Crystal  Space group  Functional  Result
Zn₆Pd₅Mg  Immm  r2SCAN meta-GGA  real dielectric function ε1(633 nm) -11; Im(ε) at 633 nm 7.4
Al₇Pd₂Mg₃  R3̄m  r2SCAN meta-GGA  Pd 4d contribution to N(EF) in states per eV per Pd atom 0.16; Al 3p contribution to N(EF) in states per eV per Al atom 0.36
MgPTe₃  C2/m  r2SCAN+rVV10  density of states effective mass of holes 1.3 m_0; effective valence band density of states (300 K) 3.7e+19 cm⁻³; VB1–VB2 splitting 0.26 eV
AgPdCa  Imma  r2SCAN meta-GGA  maximum ρλ over the transport axes 18.5 ×10⁻¹⁶ Ω m²
ordered Ta₁.₅Nb₁.₅Rh  R32  r2SCAN meta-GGA  reflectivity for light of wavelength 450 nm 67 %; reflectivity for light of wavelength 550 nm 66 %; reflectivity for light of wavelength 633 nm 65 %; reflectivity for light of wavelength 650 nm 66 %
CoTiS₃O₁₂  Cc  r2SCAN+U  ΔHf -1.82 eV per atom
Ag₃SbI₂F₆  C2/m  r2SCAN shifted to the HSE06 gap  long-wavelength index of refraction 1.87; optical permittivity ε_opt 3.49; 589 nm refractive index 1.92; optical anisotropy Δn in the long-wavelength limit 0.120; Δn at 589 nm 0.135; Abbe number (νd) 21
C₂₆H₂₈CoN₂O₁₀  P1̄  r2SCAN+rVV10  ΔHf -0.36 eV per atom